First-principles data

| crystal | symmetry | functional | remark | ΔHf [eV per atom] |
|---|---|---|---|---|
| ordered HfPdSi₀.₅Ge₁.₅ | Amm2 | r²SCAN+rVV10 | - | -0.44 |
| sodium scandium hydride (Na₂ScH₅) | P4/mmm | N12 | - | 0.04 |
| VMnFeGa intermetallic | P4₂22 | DFT (r2SCAN) | doubtful: the cell isn't fully relaxed | -0.19 |
| lithium samarium sulfide (LiSmS₂) | R3̄m | DFT (PBEsol) | - | -1.71 |
| Ti2MoCo6Al3 | P4/mmm | MACE-MPA-0 (machine-learned potential) | - | -0.43 |
| magnesium copper zinc selenide (MgCuZn₂Se₄) | I4̄2m | mBEEF | doubtful: it includes the strain energy of another functional's geometry | -0.68 |
| Y3MnO | P4/mbm | DFT (r2SCAN) | - | -1.29 |
| iron iridium cobalt germanide (Fe₄IrCoGe₂) | P4̄m2 | DFT (PBEsol) | - | -0.16 |